Calculated properties

r2SCAN (VASP, on a learned potential's structure, mesh: 2) gives the As migration path Si(0)-Si(+2)-O at the SiO2-on-Si(111) interface (model A, entry 8, Si-Si spacing 2.41 Å, Si-O-Si angle 130 deg) an energy change in the hop of 1.25 eV.
HSE06 gives the Ge migration path Si(0)-Si(+2)-O at the SiO2-on-Si(110) interface (model A, entry 12, Si-Si spacing 2.35 Å, Si-O-Si angle 137 deg) an energy change in the hop of -0.03 eV.
HSE06 (VASP, on a learned potential's structure) predicts that the O-Si⁴⁺-O pathway for silicon migration around site 66 in glassy SiO2 (model A, θ(Si-O-Si) = 134° and 140°) has an energy change in the hop of 5.43 eV.
HSE06 gives the S migration path Si(0)-Si(+2)-O at the SiO2-on-Si(001) interface (model A, entry 30, Si-Si spacing 2.39 Å, Si-O-Si angle 141 deg) an energy change in the hop of 1.54 eV.
PET-MAD (a learned potential) gives silicon diffusion from Si³⁺ to Si⁴⁺ via substitutional Ge on the O site in model A of the Si(001)/SiO2 interface (across-type hop 4, ∠Si–O–Si = 131°) an energy change in the hop of -1.52 eV.